Computed values

1. BaSr2Al5 (space group No. 194): r2SCAN principal EFG component V_zz at the Ba site -1.67 ×10²¹ V/m², η_Q(Ba) 0.00, Ba quadrupolar coupling magnitude 9.51 MHz, highest nuclear quadrupole resonance frequency of barium 4.76 MHz, principal EFG component V_zz at the Sr site 1.17 ×10²¹ V/m², η_Q(Sr) 0.00
2. Zr2TiNi2Pd2As4 (space group No. 6): r2SCAN principal EFG component V_zz at the Ti site 3.27 ×10²¹ V/m², η_Q(Ti) 0.72, Ti quadrupolar coupling magnitude 19.5 MHz, highest nuclear quadrupole resonance frequency of titanium 3.96 MHz
3. NbNi9Sn2 (space group P4/mmm): r2SCAN principal EFG component V_zz at the Nb site 2.52 ×10²¹ V/m², η_Q(Nb) 0.00, Nb quadrupolar coupling magnitude 19.5 MHz, highest nuclear quadrupole resonance frequency of niobium 3.25 MHz, principal EFG component V_zz at the Sn site 1.09 ×10²¹ V/m², η_Q(Sn) 0.00
4. Au7In2SnBi2 (space group No. 12): r2SCAN principal EFG component V_zz at the In site -15.2 ×10²¹ V/m², η_Q(In) 0.22, In quadrupolar coupling magnitude 284 MHz, highest nuclear quadrupole resonance frequency of indium 47.2 MHz, principal EFG component V_zz at the Sn site 7.32 ×10²¹ V/m², η_Q(Sn) 0.84
5. V4Ru5Ge (space group P4/mmm): r2SCAN principal EFG component V_zz at the Ge site -4.78 ×10²¹ V/m², η_Q(Ge) 0.00, Ge quadrupolar coupling magnitude 22.7 MHz, highest nuclear quadrupole resonance frequency of germanium 3.78 MHz
6. KSb2Cl7 (space group No. 2): r2SCAN+rVV10 principal EFG component V_zz at the K site -0.73 ×10²¹ V/m², η_Q(K) 0.87, K quadrupolar coupling magnitude 1.06 MHz, highest nuclear quadrupole resonance frequency of potassium 0.591 MHz
7. Zr2CSe (space group No. 166): r2SCAN principal EFG component V_zz at the Se site 7.14 ×10²¹ V/m², η_Q(Se) 0.00
8. La3Ir7Ga2 (space group R-3m): r2SCAN principal EFG component V_zz at the Ga site -9.62 ×10²¹ V/m², η_Q(Ga) 0.00, Ga quadrupolar coupling magnitude 39.8 MHz, highest nuclear quadrupole resonance frequency of gallium 19.9 MHz